cubic C (carbon) (Fd-3m, no. 227), substitutional Y impurity (YC), charge 0, spin 1/2, about Cs symmetry, nucleus: C with 4 C at 1.51 to 1.54 Å, 3.6 Å from the atom with the most spin, mean of 2 alike by HSE06 hybrid DFT → smallest-magnitude principal value of the ¹³C hyperfine tensor 6.36 MHz, ¹³C hyperfine principal value A_2 (intermediate in magnitude) 6.57 MHz, ¹³C hyperfine tensor eigenvalue with the largest absolute value 10.1 MHz, core spin-polarisation contribution to the ¹³C Fermi contact term -0.93 MHz